{"formula": "hexagonal Pd₂Ge", "xc": "AM05", "energy of formation [eV per atom]": -0.6}